First-principles data

1. P21/c Hf0.5Zr0.5O2 with 3.12% of the cations replaced by Co, charge-balanced by O vacancies at 1.56% site concentration, 0 GPa, Zr16Hf15CoO63 quasirandom supercell, single configuration: r2SCAN+rVV10 mean Bader charge of Co 1.36 e, mean Bader charge of Hf 2.72 e, mean Bader charge of Zr 2.68 e, mean Bader charge of O -1.35 e